Formula & Space group & Method & Electrons per atom (filled shells, Zn 3d) & Band centre from the valence band top (filled shells, Zn 3d) [eV] & Electrons per atom (filled shells, C 2p) & Band centre from the valence band top (filled shells, C 2p) [eV] & Electrons per atom (filled shells, N 2p) & Band centre from the valence band top (filled shells, N 2p) [eV] \\
\hline
triclinic C$_{8}$H$_{14}$N$_{6}$S$_{2}$Zn & P$\bar{1}$ & r2SCAN+rVV10 & 10 & -5.97 & 2.6 & -5.90 & 3.3 & -5.06 \\